DFT results

ordered Cd0.6Mg0.4Te (I-4m2) / r2SCAN / volume per atom 34.7 Å³/atom
Sr2Ru4Ge2AsP (Amm2) / AM05 (remark: doubtful) / DOS within ~0.2 eV of EF 0.447 states/eV per atom
GaIr2Zn (Fm-3m), in the ZnCo2Ga lattice / r2SCAN / softest optical mode frequency at q = 0 (negative if unstable) 213.4 cm-1
Pt2Hf3 (P-3m1) / rev-vdW-DF2 / volume per atom 20.8 Å³/atom
CaZn4Te5 (I-4m2) / TASK / CBM effective mass 0.19 mₑ
PdNaO6Br (P312) / SevenNet-0+D3(BJ) (machine-learned potential) (remark: without LO-TO splitting) / highest phonon wavenumber at q = 0 (without LO–TO splitting) 616 cm-1
ZnCdMgO3 (R3m) / r2SCAN+rVV10 / CBM effective mass 0.23 mₑ
AlAgSc2 (P4/mmm) / PBEsol / softest optical mode frequency at q = 0 (negative if unstable) 118.0 cm-1
zinc-blende InSb (F-43m), -1% uniaxial strain along [110] / HISS / calculated minimum direct band gap 0.730 eV / strain-induced change in total energy 0.797 meV atom⁻¹ / uniaxial normal stress (compression negative) -0.742 GPa [experiment: unstrained InSb (zincblende, F-43m): band gap 0.17 eV (300 K)]
SnCdCu2Te4 (I-42m), -0.8% uniaxial strain parallel to [001] / MACE-MPA-0 (machine-learned potential) / strain-induced change in total energy 0.161 meV atom⁻¹ / uniaxial normal stress (compression negative) -0.203 GPa
Rb4OBr2 (I4/mmm) / LDA / calculated minimum direct band gap 0.426 eV
Ga5N3PAs (Imm2) / PBEsol / E_f -0.27 eV/atom
Sr2ZnGa3Al4 (P-4m2) / PET-OMAD-S (machine-learned potential) / C44 18.30 GPa / VRH Poisson's ratio 0.308 / speed of sound (longitudinal, polycrystalline) 4.353 km/s / speed of sound (shear waves, polycrystal) 2.294 km/s / Debye temperature from elastic wave velocities 279.0 K
YScS4 (P-1) / r2SCAN+D3(BJ) / average high-frequency dielectric constant 7.088 / mean long-wavelength refractive index 2.662
aluminum niobate (P2/c) / PBEsol / CBM effective mass 1.34 mₑ
Pd3W (Fmmm) / r2SCAN / DOS within ~0.4 eV of EF 0.610 states/eV per atom / highest Γ-point phonon frequency of the simulation cell 248.8 cm-1
Sc2N (P6_3mc), (11-20)-plane biaxial strain: +1.2% / PBEsol / softest optical mode frequency at q = 0 (negative if unstable) 50.06 cm-1
BeNaN (Cmce) / PBEsol (remark: doubtful) / average high-frequency dielectric constant 4.516 / average κL at 300 K 7.389 W m⁻¹ K⁻¹ / average κL at 300 K (isotopically pure) 7.397 W m⁻¹ K⁻¹ / mean long-wavelength refractive index 2.125
ordered CdS0.75Te0.25 (Pmn2_1) / PBEsol+D3(BJ) / hole effective mass (harmonic mean over directions) 0.307 mₑ
AlCu2V (Fm-3m) / r2SCAN / magnetic moment per atom 0.43 Bohr magnetons per atom
Pb2HfZrO6 (R3) / PBEsol (remark: doubtful: two programs disagree under PBEsol) / birefringence n∥ − n⊥ relative to the optic axis -0.104
Cu5Ge (R32) / PBEsol / electrical resistivity at 300 K 8.6 μΩ-cm
SnPt2Rh (P4/mmm), +2.4% uniaxial strain parallel to [110] / r2SCAN / mean transverse normal strain -0.730 %
MgLi2Br3Cl (Amm2) / HSE06 / CBM effective mass 0.34 mₑ